{"formula": "an isolated pair of neutral Ru and Xe atoms", "case": "lowest electronic state found, spin-unrestricted", "xc": "scalar-relativistic r²SCAN", "net number of unpaired spins at a separation of 1 Å": 0.00, "net number of unpaired spins at a separation of 1.1 Å": 0.00, "net number of unpaired spins at a separation of 1.2 Å": 0.00, "net number of unpaired spins at a separation of 1.3 Å": 2, "net number of unpaired spins at a separation of 1.4 Å": 2, "net number of unpaired spins at a separation of 1.5 Å": 2}
{"formula": "isolated neutral P–Bi atom pair", "case": "lowest unrestricted SCF solution located", "xc": "scalar-relativistic Hartree-Fock", "remark": "unlike r2SCAN's", "net number of unpaired spins at a separation of 0.4 Å": 4}
{"formula": "isolated neutral Mo–Tl atom pair", "case": "lowest unrestricted SCF solution located", "xc": "scalar-relativistic r²SCAN", "net number of unpaired spins at a separation of 2.6 Å": 5}
{"formula": "an isolated pair of neutral Mg and Hg atoms", "case": "lowest electronic state found, spin-unrestricted", "xc": "scalar-relativistic MP2", "remark": "unlike r2SCAN's", "net number of unpaired spins at a separation of 1.5 Å": 0.00}
{"formula": "isolated neutral Li–Ca atom pair", "case": "lowest unrestricted SCF solution located", "xc": "scalar-relativistic r²SCAN", "net number of unpaired spins at a separation of 2.8 Å": 1, "net number of unpaired spins at a separation of 3 Å": 1}
{"formula": "an isolated pair of neutral S and Co atoms", "case": "lowest electronic state found, spin-unrestricted", "xc": "scalar-relativistic LDA", "remark": "unlike r2SCAN's", "net number of unpaired spins at a separation of 1.2 Å": 1, "net number of unpaired spins at a separation of 1.3 Å": 1, "net number of unpaired spins at a separation of 1.4 Å": 1}
{"formula": "isolated neutral Sc–Hg atom pair", "case": "lowest unrestricted SCF solution located", "xc": "scalar-relativistic CCSD(T)", "remark": "unlike r2SCAN's", "net number of unpaired spins at a separation of 2.2 Å": 1, "net number of unpaired spins at a separation of 2.4 Å": 1, "net number of unpaired spins at a separation of 2.6 Å": 1}
{"formula": "isolated neutral Si–Re atom pair", "case": "lowest unrestricted SCF solution located", "xc": "scalar-relativistic r²SCAN", "net number of unpaired spins at a separation of 2 Å": 3}
{"formula": "isolated neutral Ca–Tl atom pair", "case": "lowest unrestricted SCF solution located", "xc": "scalar-relativistic r²SCAN", "net number of unpaired spins at a separation of 0.3 Å": 1, "net number of unpaired spins at a separation of 0.35 Å": 1, "net number of unpaired spins at a separation of 0.4 Å": 1, "net number of unpaired spins at a separation of 0.45 Å": 1, "net number of unpaired spins at a separation of 0.5 Å": 3, "net number of unpaired spins at a separation of 0.6 Å": 5}
{"formula": "isolated neutral Ir–Tl atom pair", "case": "lowest unrestricted SCF solution located", "xc": "scalar-relativistic Hartree-Fock", "remark": "unlike r2SCAN's", "net number of unpaired spins at a separation of 0.45 Å": 2}
{"formula": "isolated neutral P–Ti atom pair", "case": "lowest unrestricted SCF solution located", "xc": "scalar-relativistic r²SCAN", "net number of unpaired spins at a separation of 0.45 Å": 1, "net number of unpaired spins at a separation of 0.5 Å": 1, "net number of unpaired spins at a separation of 0.7 Å": 3, "net number of unpaired spins at a separation of 0.9 Å": 3, "net number of unpaired spins at a separation of 1 Å": 3, "net number of unpaired spins at a separation of 1.1 Å": 3}
{"formula": "an isolated pair of neutral Be and N atoms", "case": "lowest electronic state found, spin-unrestricted", "xc": "scalar-relativistic r²SCAN", "net number of unpaired spins at a separation of 1.2 Å": 1}
{"formula": "isolated neutral C–Os atom pair", "case": "lowest unrestricted SCF solution located", "xc": "scalar-relativistic r²SCAN", "net number of unpaired spins at a separation of 1.3 Å": 2, "net number of unpaired spins at a separation of 1.4 Å": 2, "net number of unpaired spins at a separation of 1.5 Å": 2}
{"formula": "isolated neutral Al–Ti atom pair", "case": "lowest unrestricted SCF solution located", "xc": "scalar-relativistic r²SCAN", "remark": "spin-contaminated, so the true ground state's may differ", "net number of unpaired spins at a separation of 1.1 Å": 1}
{"formula": "isolated neutral Se–Bi atom pair", "case": "lowest unrestricted SCF solution located", "xc": "scalar-relativistic r²SCAN", "net number of unpaired spins at a separation of 0.8 Å": 1, "net number of unpaired spins at a separation of 0.9 Å": 1, "net number of unpaired spins at a separation of 1 Å": 1, "net number of unpaired spins at a separation of 1.1 Å": 1, "net number of unpaired spins at a separation of 1.2 Å": 1, "net number of unpaired spins at a separation of 1.3 Å": 1}
{"formula": "isolated neutral Ge–Ta atom pair", "case": "lowest unrestricted SCF solution located", "xc": "scalar-relativistic CCSD(T)", "remark": "unlike r2SCAN's", "net number of unpaired spins at a separation of 1.6 Å": 1, "net number of unpaired spins at a separation of 1.8 Å": 1, "net number of unpaired spins at a separation of 2 Å": 1, "net number of unpaired spins at a separation of 2.2 Å": 1}